Calculated properties

## HfSi2 (space group Cmcm), freestanding (001) thin film (t = 1.82 nm), number of atomic layers: 10, T: 300 K, transport axis: [1-10]
PBEsol on rescaled r2SCAN geometries results
remark: not checked against measurements
ballistic Landauer conductance per unit width at μ − EF = -0.2 eV: 5.99 G₀/nm
ballistic Landauer conductance per unit width at μ − EF = -0.1 eV: 5.55 G₀/nm
ballistic Landauer conductance per unit width at μ − EF = +0.1 eV: 2.76 G₀/nm
ballistic Landauer conductance per unit width at μ − EF = +0.2 eV: 1.82 G₀/nm

## OsSi (space group Pm-3m), freestanding (100) thin film (t = 1.91 nm), conduction along [011] at 300 K, 13 layers of atoms, each face ending in silicon
r²SCAN results
remark: not checked against measurements; magnetic here, unlike the bulk, perhaps spuriously; functionals differ widely on its moments; another spin state competes
ballistic conductance per unit width: 12.9 G₀/nm
ballistic conductance per unit area: 0.521 ×10¹⁵ S/m²
specific ballistic conductance (G/A) divided by its bulk value: 1.14
fraction of bulk conductivity at the same constant scattering time: 0.695
fraction of the ballistic conductance carried by the more conductive spin channel: 50 %

## OsAl (space group Pm-3m), free-standing 0.85 nm thick (110) film, 4 atomic layers, 300 K, current along [1-10]
RPBE on rescaled r2SCAN geometries results
remark: not checked against measurements
ballistic conductance per unit width: 10.7 G₀/nm
ballistic conductance per unit area: 0.963 ×10¹⁵ S/m²
specific ballistic conductance (G/A) divided by its bulk value: 0.722
fraction of bulk conductivity at the same constant scattering time: 0.537

## Al3Pd2 (space group P-3m1), freestanding (10-10) thin film (t = 3 nm), conduction along [0001] at 300 K, 25 layers of atoms, each face ending in aluminum
r²SCAN results
remark: not checked against measurements
ballistic Landauer conductance per unit width at μ − EF = -0.2 eV: 13.9 G₀/nm
ballistic Landauer conductance per unit width at μ − EF = -0.1 eV: 12.7 G₀/nm
ballistic Landauer conductance per unit width at μ − EF = +0.1 eV: 12.5 G₀/nm
ballistic Landauer conductance per unit width at μ − EF = +0.2 eV: 13.1 G₀/nm

## Al3Cu2 (space group P-3m1), freestanding (10-10) thin film (t = 2.91 nm), conduction along [0001] at 300 K, 25 layers of atoms, each face ending in aluminum
RPBE on rescaled r2SCAN geometries results
remark: not checked against measurements
ballistic Landauer conductance per unit width at μ − EF = -0.2 eV: 15.2 G₀/nm
ballistic Landauer conductance per unit width at μ − EF = -0.1 eV: 14.2 G₀/nm
ballistic Landauer conductance per unit width at μ − EF = +0.1 eV: 14.7 G₀/nm
ballistic Landauer conductance per unit width at μ − EF = +0.2 eV: 14.4 G₀/nm

## W2N (space group I4_1/amd), freestanding (100) thin film (t = 0.64 nm), number of atomic layers: 3, T: 300 K, transport axis: [010]
RPBE on rescaled r2SCAN geometries results
remark: not checked against measurements
ballistic Landauer conductance per unit width at μ − EF = -0.2 eV: 4.93 G₀/nm
ballistic Landauer conductance per unit width at μ − EF = -0.1 eV: 5.62 G₀/nm
ballistic Landauer conductance per unit width at μ − EF = +0.1 eV: 5.13 G₀/nm
ballistic Landauer conductance per unit width at μ − EF = +0.2 eV: 5.89 G₀/nm

## Pd2Si (space group P-62m), freestanding (0001) thin film (t = 0.9 nm), film of 5 atomic layers at 300 K, two Pd/Si surface layers, each 1.75 Å from the adjacent Pd/Si layer as cleaved, current flow parallel to [11-20]
PBEsol on rescaled r2SCAN geometries results
remark: not checked against measurements
ballistic Landauer conductance per unit width at μ − EF = -0.2 eV: 4.08 G₀/nm

## Co (space group P63/mmc), free-standing 1.84 nm thick (11-20) film, 15 atomic layers, 300 K, current along [1-100]
PBEsol results
remark: not checked against measurements; a lower magnetic state may have been missed
ballistic Landauer conductance per unit width at μ − EF = -0.2 eV: 19.4 G₀/nm
ballistic Landauer conductance per unit width at μ − EF = -0.1 eV: 19.0 G₀/nm
ballistic Landauer conductance per unit width at μ − EF = +0.1 eV: 18.8 G₀/nm
ballistic Landauer conductance per unit width at μ − EF = +0.2 eV: 19.3 G₀/nm

## WSi2 (space group I4/mmm), freestanding (110) thin film (t = 1.14 nm), slab of 5 atomic layers, ordered Cl adlayer (5.6 atoms/nm²) on the top surface, 300 K, transport along [1-10]
RPBE on rescaled r2SCAN geometries results
remark: not checked against measurements
ballistic Landauer conductance per unit width at μ − EF = -0.2 eV: 5.24 G₀/nm
ballistic Landauer conductance per unit width at μ − EF = -0.1 eV: 5.81 G₀/nm
ballistic Landauer conductance per unit width at μ − EF = +0.1 eV: 5.75 G₀/nm
ballistic Landauer conductance per unit width at μ − EF = +0.2 eV: 6.15 G₀/nm

## Ta2N (space group P-3m1), freestanding (0001) thin film (t = 0.98 nm), 6 atomic planes, Ta termination top and bottom, bulk-truncated d12(Ta–N) = 1.26 Å, 300 K, I ∥ [11-20]
PBEsol + non-self-consistent spin-orbit coupling on rescaled r2SCAN geometries results
remark: not checked against measurements
ballistic Landauer conductance per unit width at μ − EF = -0.2 eV: 10.8 G₀/nm
ballistic Landauer conductance per unit width at μ − EF = -0.1 eV: 9.25 G₀/nm
ballistic Landauer conductance per unit width at μ − EF = +0.1 eV: 8.07 G₀/nm
ballistic Landauer conductance per unit width at μ − EF = +0.2 eV: 8.15 G₀/nm

## NbAs (space group I4_1md), freestanding (112) thin film (t = 1.13 nm), 10-atomic-layer slab with inequivalent surfaces, ordered Cl overlayer adsorbed on the Nb-terminated top at a coverage of 3.2 atoms nm⁻², current in the [1-10] direction at 300 K
PBEsol on rescaled r2SCAN geometries results
remark: not checked against measurements; functionals differ widely on its moments
ballistic conductance per unit width: 2.75 G₀/nm
ballistic conductance per unit area: 0.190 ×10¹⁵ S/m²
specific ballistic conductance (G/A) divided by its bulk value: 3.08
fraction of bulk conductivity at the same constant scattering time: 1.08
percentage of ballistic conductance carried by majority-spin electrons: 52 %
ballistic conductance ratio G/G_clean (same crystallographic direction): 0.773

## Al2Au (space group Fm-3m), freestanding (110) thin film (t = 0.85 nm), number of atomic layers: 4, T: 300 K, transport axis: [001]
r²SCAN results
remark: not checked against measurements
ballistic conductance per unit width: 7.55 G₀/nm
ballistic conductance per unit area: 0.689 ×10¹⁵ S/m²
specific ballistic conductance (G/A) divided by its bulk value: 0.939
fraction of bulk conductivity at the same constant scattering time: 0.668